Simulation summary

wurtzite-derived Mg2PN3, +1% uniaxial strain along [001] / PBEsol / static permittivity: 9.6
orthorhombic manganese silicide Mn5Si in Cmmm / PBEsol / longest distance from Mn to its first shell of neighbours: 2.406 Å